a single NbOCl2 sheet adopting the NbOI2 crystal structure (at +2% strain along the halogen-bridged axis with the other axis held, in a form with no polar shift, on the polar form's lattice) was studied in r2SCAN+rVV10 (remark: not checked against measurements), where its relative energy (polar phase set to zero) equals 34.60 meV per 8-atom cell.
a single NbOBr2 sheet adopting the NbOI2 crystal structure (at -2% strain along the halogen-bridged axis with the other axis held, in a form with the cell's two metals shifted opposite ways, on the polar form's lattice) was studied in r2SCAN+rVV10 (remark: not checked against measurements), where its relative energy (polar phase set to zero) equals 8.51 meV per 8-atom cell.
Within LDA, a single-layer NbOI2 sheet with the NbOI2-type lattice (-4% in-plane biaxial strain, no polar off-centering, same unit cell as the polar structure) (remark: not checked against measurements; it has no polar well) is found to have a relative energy (polar phase set to zero) of 0.0 meV per 8-atom cell.